With optB88-vdW//r2SCAN+rVV10, we obtain for HfCl4 adsorbed on a full inhibitor layer of butyltrihydroxysilane (bound by Si(nBu)(OH)3 + OH* → SiC4H11O3* + H2O; 4.2 per nm²) on a-HfO2 with a surface OH coverage of 6.7 per nm² (A = 1.19 nm² per cell) (remark: not checked against measurements; includes a rearrangement of the surface; one patch of a glass that a learned potential made; the reference layer relaxed to a lower form) a molecular adsorption energy (negative if bound) of -0.70 eV.

With transition-state theory on optB88-vdW//r2SCAN+rVV10, we obtain for the reaction MoO2(acac)2 → C10H13MoO6* + H* (by C-H scission, on the surface's metal atoms; MoO2(acac)2 = bis(acetylacetonato)dioxomolybdenum) at a full inhibitor layer of aniline (bound by aniline → C6H6N* + ½ H2; 4.5 per nm²), less one molecule per cell, on clean TiN(100) (supercell area 1.78 nm², p_gas = 10 Pa) (remark: not checked against measurements; assumes that the H is carried off; from a constrained structure, not a true saddle; its electronic state is in doubt; other bonds change too; with estimated vibrations) a log10 of the net rate per site in s⁻¹, ignoring competing reactions (150 °C) of -3.9, a log10 of the net rate per site in s⁻¹, ignoring competing reactions (250 °C) of -4.2 and a log10 of the net rate per site in s⁻¹, ignoring competing reactions (350 °C) of -4.4.

Calculations on bis(acetylacetonato)dioxomolybdenum adsorbed on a full inhibitor layer of acetylacetone (enol) (bound by Hacac → C5H7O2* + ½ H2; 2.7 per nm²), less one molecule per cell, on bare W(110) (1.48 nm² cell, gas at 10 Pa) with transition-state theory on optB88-vdW//r2SCAN+rVV10 (remark: not checked against measurements; with estimated vibrations) yield a log10 of the equilibrium fractional coverage by the intact molecule, ignoring reactions (250 °C) of 0.0.

Calculations on the reaction Ru(tmm)(CO)3 → Ru(tmm)(CO)2* + CO* (Ru(tmm)(CO)3 = tricarbonyl(trimethylenemethane)ruthenium) at a full inhibitor layer of (dimethylamino)trimethylsilane (bound by SiMe3(NMe2) → SiC5H14N* + ½ H2; 2.0 per nm²) on clean (0001) facet of Co (supercell area 1.47 nm², p_gas = 10 Pa) with transition-state theory on rev-vdW-DF2//r2SCAN+rVV10 (remark: not checked against measurements; from a constrained structure, not a true saddle; the inhibitors move aside, over an unknown barrier; the top may be a constrained point on the way into the layer; with estimated vibrations) yield a Arrhenius activation energy of the reaction from the adsorbed state (250 °C) of 0.31 eV, a log10 of the rate constant of the reaction from the adsorbed state in s⁻¹ (250 °C) of 9.8, a log10 of the reverse rate constant in s⁻¹ (250 °C) of -3.1 and a log10 of the forward rate per site in s⁻¹, ignoring the reverse reaction (250 °C) of 0.8.

Calculations on the reaction Ru(EtCp)2 → RuC14H17* + H* (Ru(EtCp)2 = bis(ethylcyclopentadienyl)ruthenium) at a full inhibitor layer of aniline (bound by aniline → C6H6N* + H*; 1.4 per nm²), less one molecule per cell, on amorphous SiO2 after drying, with exposed, strained Si and a free OH coverage of 1.4 per nm² (supercell area 1.45 nm², p_gas = 10 Pa) with transition-state theory on HSE06-D3(BJ)//r2SCAN+rVV10 (remark: not checked against measurements; an unconfirmed saddle; one patch of a glass that a learned potential made; the slab has a lower form; with estimated vibrations) yield a log10 of the reverse rate constant in s⁻¹ (250 °C) of -5.2 and a log10 of the reaction probability per collision (250 °C) of -4.5.

Calculations on the reaction Hf(NMe2)4 → C8H23HfN4* + H* (by C-H scission; Hf(NMe2)4 = tetrakis(dimethylamido)hafnium) at a full inhibitor layer of butyltrihydroxysilane (bound by Si(nBu)(OH)3 → SiC4H11O3* + ½ H2; 5.4 per nm²), less one molecule per cell, on clean (111) facet of Cu (supercell area 1.48 nm², p_gas = 10 Pa) with transition-state theory on r2SCAN+rVV10 (remark: not checked against measurements; from a constrained structure, not a true saddle; the inhibitors move aside, over an unknown barrier; the reference layer relaxed to a lower form; with estimated vibrations) yield a Arrhenius activation energy of the reaction from the adsorbed state (250 °C) of 3.64 eV, a log10 of the prefactor of the reaction from the adsorbed state in s⁻¹ (250 °C) of 9.9, a log10 of the rate constant of the reaction from the adsorbed state in s⁻¹ (250 °C) of -25.2 and a log10 of the reaction probability per collision (250 °C) of -39.2.

With r2SCAN+rVV10, we obtain for H2O adsorbed on a full inhibitor layer of benzenethiol (bound by PhSH → C6H5S* + ½ H2; 1.9 per nm²) on clean (0001) facet of Ru (A = 1.57 nm² per cell) a change in the cell's dipole moment on adsorption (positive if its positive end points outward) of 0.10 e Å, a change in work function on adsorption of -0.11 eV, a zero-point correction to the adsorption energy of 0.05 eV and a harmonic entropy of adsorption (250 °C, 1 bar) of -113 J/(mol K).

Calculations on the reaction Mo(PhEt)2 → Mo(PhEt)* + PhEt (Mo(PhEt)2 = bis(ethylbenzene)molybdenum) on OH-functionalized 4H-SiC(0001) with one group on each top-layer Si atom (A = 0.98 nm² per cell) with optB88-vdW//r2SCAN+rVV10 (remark: r2SCAN+rVV10 missed its lab check on barriers; a lower path may exist; crowded by its periodic images; on the hexagonally stacked one of this polytype's two terraces; the path was followed in a higher electronic state; the saddle covers only part of the step; the saddle may be that of another motion) yield a transition-state energy (relative to the separated reactants) of 1.05 eV.

With r2SCAN+rVV10, we obtain for the reaction MoOCl3* + H2 → MoHOCl2* + HCl on disordered RuO2 layer on Ru(0001), with 3.8 OH per nm² (a model of ruthenium's native oxide), carrying the product of O-H* + MoOCl4 → O-MoOCl3* + HCl (A = 1.57 nm² per cell) (remark: one patch of a glass that a learned potential made) a Bader charge of the reacting Mo atom at the transition state of 2.30 e and a Bader charge of the reacting Cl atom at the transition state of -0.43 e.

With HSE06-D3(BJ)//r2SCAN+rVV10, we obtain for the reaction Mo(cht)(CO)2* + H2 → Mo(cht)(CO)(H2)* + CO on AlN(0001), with NH2 on three in four of the top Al atoms and NH3 on the rest, carrying the product of Mo(cht)(CO)3 → Mo(cht)(CO)2* + CO (1.00 nm² cell) (remark: not checked against measurements; the polar slab has an unscreened field) a reaction energy (from the separated reactants to the adsorbed products) of 1.23 eV, a reaction energy (from the separated reactants to the separated products) of 1.43 eV and a desorption energy of the gaseous product of 0.21 eV.

With transition-state theory on r2SCAN+rVV10, we obtain for the reaction Ru(tmm)(CO)3 → Ru(tmm)(CO)2* + CO* (Ru(tmm)(CO)3 = tricarbonyl(trimethylenemethane)ruthenium) at a full inhibitor layer of trimethoxy(propyl)silane (bound by Si(nPr)(OMe)3 → SiC5H13O2* + CH2O* + ½ H2; 2.0 per nm²) on clean (110) facet of Mo (supercell area 1.54 nm², p_gas = 10 Pa) (remark: not checked against measurements; from a constrained structure, not a true saddle; the inhibitors move aside, over an unknown barrier; the top may be a constrained point on the way into the layer; with estimated vibrations) a log10 of the rate constant of the reaction from the adsorbed state in s⁻¹ (250 °C) of 2.7.

With r2SCAN+rVV10, we obtain for H2 adsorbed on β-Si3N4(0001) with 6.0 OH and 6.0 NH per nm², carrying the product of O-H* + Mo(C6H6)2 → O-Mo(C6H6)(C6H6·H)* (A = 1.50 nm² per cell) (remark: the slab has a lower form) a change in the cell's dipole moment on adsorption (positive if its positive end points outward) of 0.00 e Å, a zero-point correction to the adsorption energy of 0.06 eV and a harmonic entropy of adsorption (250 °C, 1 bar) of -73 J/(mol K).